DFT results

interstitial O near the interface of amorphous HfO2 on monolayer MoS2, 0.1 Å into the monolayer MoS2 from interface 2, bonded to 3 Hf at charge +2, bonded to 3 Hf at charge -2, Fermi level at the VBM of monolayer MoS2, against O2 molecules by HISS (remark: one site in one model; its depth differs with its charge; not checked against measurements) -> defect formation energy in charge state -1 2.32 eV
SiH₂F* on Si-terminated HfSi(210) (cell axes b < c < a) by optB88-vdW//rev-vdW-DF2 (remark: the same calculation in rev-vdW-DF2 missed its lab check) -> E_form (ref. HF(g), SiH₄(g), H₂(g)) -2.06 eV
substitutional fluorine impurity (F_O) in amorphous In-Ga-Zn-O of composition In:Ga:Zn = 3:1:1, where the host O had bonds of 1.87 Å to Ga and 2.18, 2.25 and 2.30 Å to In, Fermi level at the bottom of the conduction band, with respect to 1/2 F₂ and 1/2 O₂ by r²SCAN (remark: a learned potential made the glass; not checked against measurements; one site in one model) -> formation energy in charge state +1 -1.03 eV
an O vacancy holding one H in amorphous In-Si-Zn oxide (In:Si:Zn = 3:1:2), mean over sites, Fermi level at the conduction band minimum, against ½O2 and ½H2 by HSE06 (remark: a learned potential made the glass; not checked against measurements; some of its traps are shallow in r2SCAN, and may ionise in a larger cell; at some sites another trap is over 1 eV lower) -> formation energy in charge state -1 4.20 eV
CHCHCC(O)CH2CH2CC adsorbed on Ir(100) by r²SCAN+rVV10//rev-vdW-DF2 (remark: the same calculation in rev-vdW-DF2 missed its lab check) -> E_form (ref. CH₄(g), H₂O(g), H₂(g)) 6.95 eV
SiBrN(CH3)2 adsorbed on Si-terminated C49-TiSi2(021) (axes a < c < b) by optB88-vdW//rev-vdW-DF2 (remark: the same calculation in rev-vdW-DF2 missed its lab check) -> formation energy referenced to gas-phase CH₄, NH₃, SiH₄, HBr and H₂ -0.51 eV
H atom adsorbed on Ru(10-15) at an O precoverage of 3.0 nm⁻², in-plane cell area 1.35 nm² by optB88-vdW//rev-vdW-DF2 (remark: the same calculation in rev-vdW-DF2 missed its lab check on clean surfaces) -> E_form (ref. H₂(g)) -0.53 eV, change in adsorption energy relative to the clean surface (positive = weaker binding) 0.08 eV
H atom adsorbed on the mixed Al/Ir-terminated IrAl(110) surface with 7.8 H/nm² preadsorbed, in-plane cell area 1.02 nm² by optB88-vdW//rev-vdW-DF2 (remark: the same calculation in rev-vdW-DF2 missed its lab check on clean surfaces) -> E_form (ref. H₂(g)) -0.44 eV, change in adsorption energy relative to the clean surface (positive = weaker binding) 0.13 eV